Formula  Space group  Functional  States at the Fermi level [per eV per atom]
monoclinic Y4SbTeSe2  P2/m, No. 10  r²SCAN+rVV10  0.40
cubic Co2V4N  Fd-3m, No. 227  DFT-r2SCAN  0.70
YScAg6  C2/m  DFT-r2SCAN  0.47
rhombohedral Mn4YS8  R-3m, No. 166  DFT-r2SCAN  0.46
cubic Bi2Sr6ON  Fm-3m, No. 225  r²SCAN+rVV10  0.23
cubic Zr3MgN  Pm-3m, No. 221  DFT-r2SCAN  0.46
orthorhombic Zn7Ag2  Cmcm, No. 63  DFT-r2SCAN  0.19
cubic ZrCu3Se4  P-43m, No. 215  DFT-r2SCAN  1.00